hydrogen-doped α-Ga2O3, R-3c, with H substituting for 1.04% of the O atoms (6.5×10²⁰ /cm³), periodic array of neutral dopants, at the undoped r2SCAN lattice
functional: DFT (r2SCAN)
remark: not checked against measurements
change from spin-orbit coupling in the Fermi level's depth in the band (undoped host with as many electrons in rigid bands): 0.000 eV

cubic SiC (3C, F-43m) doped with 7.6×10²⁰ cm⁻³ Se (1.56% of the C sites), periodic array of neutral dopants, at the undoped r2SCAN lattice
functional: DFT (r2SCAN)
remark: not checked against measurements
change from spin-orbit coupling in the Fermi level's depth in the band (undoped host with as many electrons in rigid bands): 0.000 eV

Hf-doped α-Ga2O3 (R-3c) with 3.12% of the Ga sites substituted (1.3×10²¹ cm⁻³), periodic array of neutral dopants, at the undoped r2SCAN lattice
functional: DFT (r2SCAN)
remark: not checked against measurements
change from spin-orbit coupling in the Fermi level's depth in the band (undoped host with as many electrons in rigid bands): 0.000 eV

Zn2SnO4 (P4122) with substitutional Ge_Zn on 3.12% of Zn sites, 7.7×10²⁰ /cm³, periodic array of neutral dopants, site beside 6 O, at the undoped r2SCAN lattice, site symmetry 2
functional: DFT (r2SCAN)
remark: not checked against measurements; another form is close in energy, and other methods may prefer it
change from spin-orbit coupling in the Fermi level's depth in the band (undoped host with as many electrons in rigid bands): 0.000 eV